Simulation summary

Rb2LiScF6 (Fm-3m), on the lattice of Rb2LiGaF6 by DFT-LDA → calculated minimum direct band gap 6.846 eV
Li4BaN2 (I41/amd) by r2SCAN0 → calculated minimum direct band gap 2.854 eV
CdHg2ZnS4 (Cm) by GW (G0W0 from HSE06) → calculated minimum direct band gap 1.502 eV
Na2CaSnBr6 (R3) by HSE → calculated minimum direct band gap 4.226 eV
YGaAlAs3 (C2221) by DSH → calculated minimum direct band gap 2.107 eV
Mg2Si2P3Sb (C2), on the lattice of Mg2Si2P3As by QSGW → calculated minimum direct band gap 1.615 eV
NaZrAsO5 (C2/c) by GGA-PBEsol → calculated minimum direct band gap 3.085 eV
Ba2LaTaO6 (P21/c) by DD-PBE0+SOC → calculated minimum direct band gap 5.779 eV
CrVO4-type InVO4 by r2SCAN+D3(BJ)-ATM → calculated minimum direct band gap 3.598 eV
Li2TlGaTe4 (I-4), +2% uniaxial strain along [001] by r2SCAN0 → calculated minimum direct band gap 2.482 eV
LiCl (P63/mmc) by r²SCAN → calculated minimum direct band gap 6.296 eV; vs experiment: LiCl (rock salt, Fm-3m): band gap = 9.4 eV (mostly low-temperature values)
GaAl5SbAs5 (P3m1), -4.5% biaxial strain in the (0001) plane by TASK → calculated minimum direct band gap 1.267 eV